RPBE//rev-vdW-DF2 run on the reaction Ni(CH2CHCH2)(Cp)* → Ni(CH2CCH2)(Cp)* + H* on Si-terminated NiSi2(111) precovered with 5.2 I per nm², 1.15 nm² cell (remark: it binds differently on the clean surface; the clean surface's value is doubtful) finished: coverage-induced shift of the transition-state energy from its clean-surface value, both relative to the gas phase = 1.21 eV
RPBE//rev-vdW-DF2 run on reaction Al(acac)(CH3)2* → Al(acac)(CH3)* + CH3* on Al-terminated Ni2Al3(10-11), acac: acetylacetonate finished: barrier height from the adsorbed reactant to the transition state = 0.40 eV, transition-state energy relative to the gas-phase reactant = -0.47 eV
r2SCAN run on HfO2 in Pca2_1, C_O-Si_Hf complex, charge +2, at a 4-fold site of O, C1 symmetry, local vibrational mode: the highest of 3, shared by the defect's C and Si (remark: its lab check passed, but had no case like this; the structure may be metastable in r2SCAN) finished: ¹²C→¹³C isotope shift of the harmonic frequency for the defect's C atom = -20.2 cm-1, change in harmonic wavenumber when the defect's silicon-28 atom is replaced by silicon-30 = -5.6 cm-1
HSE06 ΔSCF on r²SCAN geometries run on amorphous ternary oxide containing gallium and zinc in a mole ratio of 1 to 1, O atom (neighbours Ga at 1.81 Å (which has 4 O), Zn at 1.87 Å (4 O), Zn at 2.07 Å (5 O); 2.63 Å from the defect) at an O vacancy (charge +2; the missing O was bonded to 2 Ga and 2 Zn; nearest metals Ga at 2.2 Å, Zn at 2.4 Å, Zn at 2.5 Å, Ga at 2.6 Å and Ga at 3.2 Å) (remark: not checked against measurements; a learned potential made the glass; without the cell's charged background, about 0.2 eV higher per unit of positive charge) finished: O 1s BE shift vs. mean O BE of the defect-free film = -0.30 eV
r2SCAN run on wurtzite AlN in P63mc, Mg on Al's site next to interstitial H, net spin 1 μB at charge +1 and 0 μB at charge 0 (remark: one charge would lose its carrier to a band; such energies were too low in their lab check) finished: vertical emission energy for radiative capture of an electron by the defect in charge state +1 = 4.74 eV, vertical valence-band-to-defect transition energy, initial charge +1 = 0.17 eV
PBEsol run on 2H-WSe2 in P6_3/mmc, N_Se-V_Se complex, 2H polytype, at the measured lattice, charge 0, C1 but nearly C3v symmetry, local vibrational mode: the 2nd highest of 3 finished: ν_harm = 702 cm-1
one-shot HSE06 on r²SCAN+rVV10 orbitals and geometries run on antipolar o-Hf0.5Zr0.5O2 (100) film (Pbca, freestanding, 6 cation layers thick), cations ordered in alternating Hf and Zr planes, 1 HCl added to each face of the 27 Å² surface cell, Miller indices for a 10.0 × 5.2 × 5.1 Å cell (remark: not checked against measurements; the bare film is only metastable) finished: mean HCl uptake energy per molecule, relative to the adsorbate-free film (negative if downhill) = -1.862 eV
r²SCAN+rVV10 run on rock-salt AlN co-doped with 8.33 at.% In and 8.33 at.% Y (cation basis), stress-free, Al40In4Y4N48 SQS supercell, one configuration finished: volume per cation = 18.43 Å^3
rev-vdW-DF2 run on clean Nb(110), ordered monolayer of the amine C8H19N (R-NH2 → RNH2*, R = octyl), 4.34 × 10¹⁴ molecules/cm², 1 per cell finished: n(gauche) for the tail bonds = 0 per cell, number of adsorbate–surface bonds averaged over the molecules = 1 per molecule, bond length between the molecule's anchoring N atom and the substrate Nb = 2.37 Å
RPBE//rev-vdW-DF2 run on AlI3* → AlI2* + I* on an Al3Sc(111) slab (Al/Sc-terminated) with a preadsorbed Cp coverage of 3.0 nm⁻², surface cell area 2.03 nm² (remark: may include a further rebuilding of the surface; it binds differently on the clean surface; the clean surface's cell may differ in width) finished: coverage-induced shift of the transition-state energy from its clean-surface value, both relative to the gas phase = 1.47 eV
r²SCAN+rVV10//rev-vdW-DF2 run on HCOOH(ad) → COOH(ad) + H(ad) on EtCp/Ir(111) (EtCp precoverage 1.2 × 10¹⁴ cm⁻²), surface cell area 1.61 nm² (remark: the same calculation in rev-vdW-DF2 missed its lab check on clean surfaces' barriers; the clean surface's cell may differ in width) finished: coverage-induced shift of the transition-state energy from its clean-surface value, both relative to the gas phase = 0.04 eV
HSE06 on r²SCAN geometries run on amorphous ternary oxide containing gallium and zinc in a mole ratio of 1 to 5, Zn atom (with a share of the trapped electrons; neighbours O at 1.87 Å; nearest metal Zn at 2.45 Å; 3.75 Å from the defect) at an O vacancy holding one H (charge -1; as H on metal; the missing O was bonded to 2 Ga and 1 Zn; nearest metals Ga at 1.6 Å, Zn at 2.0 Å, Ga at 2.9 Å, Zn at 3.0 Å and Zn at 3.3 Å) (remark: such values missed their lab check; a learned potential made the glass; metals trap two of the electrons, and in HSE06 such forms are almost never as stable as charge +1) finished: ⁶⁷Zn quadrupolar coupling constant C_Q = -53.2 MHz, quadrupolar asymmetry = 0.10
r²SCAN ΔSCF on r²SCAN+rVV10 geometries run on β-Si3N4(0001) with 6.0 OH and 6.0 NH per nm², surface N atom (bonded to 2 H and 2 Si; donating an H bond to Cl, donating 2 H bonds to O; 1.3 Å below the adsorbate-free surface's top heavy atom) beside intact adsorbed TaCl5, coverage 0.67 per nm² (remark: its lab check passed, but had no case like this; the surface is metastable, as it has a lower form; a bond of the surface opens) finished: N 1s BE (vs. E_vac of the adsorbate-free surface, one-point calibration to experiment) = 405.73 eV, N 1s binding energy shift relative to the substrate peak = 2.90 eV, initial-state contribution to the substrate-referenced nitrogen 1s binding-energy shift = 2.33 eV, N 1s final-state shift vs. the substrate line = 0.57 eV
PBE0-D3(BJ)//ωB97X-D3(BJ) run on the gas-phase protolysis MoF6 + CH3CH2OH → Mo(CH3CH2O)F5 + HF (remark: the same calculation in ωB97M-V missed its lab check on activation energies) finished: enthalpy barrier at 298 K with respect to the free reactants on the singlet potential energy surface = 36.8 kJ/mol
rev-vdW-DF2//r²SCAN+rVV10 run on ZnEt2 adsorbed on zinc-blende ZnS(110), with one H2S for each top Zn, a third of them split into SH and H, non-dissociative adsorption, θ = 0.82 nm⁻² (remark: not checked against measurements) finished: adsorption energy E_ads (negative = exothermic) = -0.58 eV
a mean-field microkinetic model on r²SCAN+rVV10//rev-vdW-DF2 (worse than guessing on published processes) run on plasma-free ALD of ZrSi2 on the Si-terminated (021) face of ZrSi2 (axes ordered c < a < b) with sequential ZrF4, SiH4 and H2 pulses, doses: 10 Pa for 2 s then 100 Pa for 10 s then 100 Pa for 10 s, with 5 s purges (remark: this model missed its lab check; some by-products' volatility is assumed; self-limited growth) finished: net Si deposition per ALD cycle at 400 °C = 1.9 atoms/nm², net Zr deposition per ALD cycle at 400 °C = 0.94 atoms/nm²
r²SCAN + transition-state theory with a kT/h prefactor run on undercoordinated Si atom with three C neighbours near the interface of 4H-SiC/SiO2 on the polar faces of the 4H-SiC, 0.8 Å into the 4H-SiC from interface 1, the Si face, (0001), of 4H-SiC against SiO2, total charge 0, reaction: Si-F + H2O → Si-OH + HF (remark: one path at one site in one model; not checked against measurements) finished: order of magnitude, log10(k/s⁻¹), of the forward rate with zero-point vibrational energy correction at 125 °C = -19.8, order of magnitude, log10(k/s⁻¹), of the forward rate with zero-point vibrational energy correction at 400 °C = -6.2, log10 of the backward rate constant in s⁻¹, including ZPE correction, at 125 °C = -14.7, log10 of the backward rate constant in s⁻¹, including ZPE correction, at 400 °C = -3.2
r²SCAN-D4/SMD//B3LYP-D4 run on aqueous cleavage of the Si-Br bond of Si(SiH3)3-Br (a cluster model of silicon after a halogen's etch) by HO2⁻ (keeping its O-O bond), 3 additional explicit H₂O, etchant at 1 mol L⁻¹, associative reaction path (remark: this method missed its lab check; no saddle was found, so a constrained structure stands in for it) finished: G(TS1) − G(separated reactants) for Si–O formation at 25 °C = 19.8 kJ/mol, ΔG(isolated reactants → transition state 2) for cleavage of the Si–Br bond at 25 °C = -55.1 kJ/mol
PBE0-D3(BJ)/SMD//B3LYP-D4 with 12 explicit outer waters run on dissociation of aqueous [Fe(C2H8N2)(H2O)4]²⁺ into [Fe(C2H8N2)(OH)(H2O)3]⁺ and H⁺, ligand, in any protonation state: ethylenediamine (remark: the same calculation in ωB97M-V/SMD missed its lab check; the method's mean absolute error on like measurements is 2.2 log units) finished: pK_a at 25 °C = 7.1
HISS run on near-interfacial N_i defect in the SiO2-on-Si(001) structure (model #2), 1.3 Å deep on the Si side of interface 1, 3 Si bonds for q = +1, 3 Si bonds for q = -1, EF = E_VBM(Si), μ from N2 molecules (remark: one site in one model; includes a wider rearrangement of the stack; the defect moves or rebonds away from this site; not checked against measurements) finished: ΔHf (q = 0) = -0.13 eV, ΔHf (q = -1) = 0.96 eV
r²SCAN+rVV10 run on 3-atom Mg nanocluster on ML h-BN, most stable configuration found, no reaction with the surface (remark: this method missed its lab check) finished: average adatom–adatom binding energy per atom of the cluster, isolated-adatom reference (positive = attractive) = 0.21 eV, dissociation energy for loss of one atom as an isolated adatom = 0.49 eV, energy per metal atom referenced to the bulk phase of the metal = 1.47 eV, E_bind per atom, free-atom reference (positive = stable) = 0.35 eV
rev-vdW-DF2//r²SCAN+rVV10 run on clean β2(2×4) reconstruction of InAs(001), reaction Sb2(g) → Sb2* (adsorption of a growth species), 2.96 nm² surface cell (remark: not checked against measurements) finished: E_ads (negative for exothermic adsorption) = -1.60 eV
G0W0@ωB97X-D3(BJ)//ωB97X-D3(BJ) run on gaseous ZnPh, name: phenylzinc (remark: not checked against measurements) finished: binding energy of occupied level 1, counted from the highest, with levels of like energy grouped = 7.4 eV, binding energy of occupied level 2, counted from the highest, with levels of like energy grouped = 9.1 eV, binding energy of occupied level 3, counted from the highest, with levels of like energy grouped = 10.0 eV, binding energy of occupied level 4, counted from the highest, with levels of like energy grouped = 10.8 eV, binding energy of occupied level 5, counted from the highest, with levels of like energy grouped = 12.1 eV, binding energy of occupied level 6, counted from the highest, with levels of like energy grouped = 12.4 eV
HISS run on near-interfacial V_O in an amorphous HfO2/Al2O3 bilayer, both layers amorphous, within a-HfO2, 1.9 Å beyond interface 1, first shell of 3 Hf (remark: one site in one model; the same calculation in HSE06 missed its lab check) finished: Hubbard U of the defect level, U_eff, with q = 0 as the middle charge state = 0.72 eV, Hubbard U of the defect level, U_eff, with q = -1 as the middle charge state = -0.15 eV
PBEsol ΔSCF on r²SCAN+rVV10 geometries run on Si(100)-(2×1), with one OH and one H on each dimer, and every OH on the same side of the row, N atom (in C6H19AlN3; bonded to 2 C and Al) of reacted Al(NMe2)3 (turned into C6H19AlN3 (with H from the slab, on O)), coverage 0.85 per nm² (remark: not checked against measurements; the surface is metastable, as it has a lower form; other products may be lower) finished: N 1s core-level shift vs. N bonded to 2 C and Al in gaseous tris(dimethylamido)aluminum = -0.93 eV
r2SCAN run on wurtzite GaN, As_N-Li_i complex, lowest-energy configuration for each charge state (remark: the pair may not be bound; not checked against measurements) finished: relaxation volume for q = +2, EF at the VBM = 22.8 Å^3, relaxation volume of the defect with charge +2, electron chemical potential at the CBM = 34.2 Å^3, formation energy shift per percent of tensile biaxial (001) strain, q = +2, at EF = EV = -450 meV/%, minimum ∂E_form/∂ε over orientations, uniaxial tension along [100] with lateral relaxation, charge state +2, Fermi level at Ev = -181 meV/%, max ∂E_form/∂ε for [100] uniaxial stress, tension positive, maximum taken over orientations, charge state q = +2, εF = VBM = -137 meV/%
PBEsol run on wurtzite ZnO with Li on 8.33% of the cation sites and Y on 8.33% of the cation sites, stress-free, one quasi-random Zn40Li4Y4O48 cell, uniform polarization reversal through the layered hexagonal structure (remark: not checked against measurements) finished: barrier height for polarization switching = 71.8 meV per formula unit, relative energy of the reversed state (initial state = 0, dopants not redistributed) = -3.7 meV per formula unit, c-axis spontaneous polarization, half the polarization change on switching = 75.0 μC/cm²
r²SCAN+rVV10 run on α-cristobalite SiO2(101) surface with 4.9 single silanols/nm², etch step (*O)3SiF + H2O(g) → (*O)2SiF(OH) + *OH (H2O breaking the Si-O back bond; biaxially strained by +4%), 1.76 nm² surface cell (remark: not checked against measurements; the reference surface relaxed to a lower form) finished: adsorption energy of the pre-reaction complex (negative if exothermic) = -0.68 eV, product energy minus the sum of the isolated reactant energies = 0.00 eV, reaction energy at the most favourable site found (product relative to separated reactants) = -0.22 eV
LDA run on rutile TiO2 with 2 In for Ti and 2 interstitial H in 8 formula units, lowest arrangement found, stress-free, space group Pm, the ideal rutile cell's axes a ≤ b (remark: the same calculation in r2SCAN+rVV10 missed its lab check; undoped rutile TiO2 comes out much too soft) finished: frequency of the a-polarised soft phonon = 111 cm-1, wavenumber of the soft transverse optical phonon polarised along b = 111 cm-1, wavenumber of the soft transverse optical phonon polarised along c = 122 cm-1, fractional soft-mode contribution to ε_ion along a = 0.18, relative contribution of the soft mode to the lattice dielectric constant along b = 0.25, relative weight of the soft mode in the phonon part of the permittivity (E ∥ c) = 0.15
LAK on r²SCAN geometries run on a-InGaZnO4, O atom (bonded to 1 In, 1 Ga and 1 Zn; 3.99 Å from the defect) at an O vacancy holding one H (charge -1; as H on metal; the missing O was bonded to 2 In, 1 Ga and 1 Zn; nearest metals In at 1.8 Å, Zn at 1.9 Å, Ga at 2.3 Å, In at 2.6 Å and Zn at 3.0 Å) (remark: such values missed their lab check; a learned potential made the glass; it may ionize in a larger cell; metals trap two of the electrons, and in HSE06 such forms are almost never as stable as charge +1) finished: ¹⁷O NMR quadrupolar coupling parameter C_Q = 4.00 MHz
scalar-relativistic CCSD(T) run on pair of neutral V and Zr atoms in vacuum, head-on approach along the lowest potential curve found, at the stated c.m. energy (remark: not checked against measurements; less sure, as one determinant describes the pair poorly) finished: turning-point distance for a collision energy of 1 eV = 1.633 Å, turning-point distance for a collision energy of 3 eV = 1.565 Å, turning-point distance for a collision energy of 10 eV = 1.427 Å, turning-point distance for a collision energy of 300 eV = 0.802 Å
HSE06 run on a Si vacancy with added 2 H near the interface of SiO2 on Si0.75Ge0.25(001) strained to Si, 0.9 Å into the Si0.75Ge0.25 from interface 1 (remark: one site in one model; shallow levels aren't counted; includes a wider rearrangement of the stack) finished: thermodynamically stable charge state for all Fermi levels in the Si0.75Ge0.25 gap = 0.00 e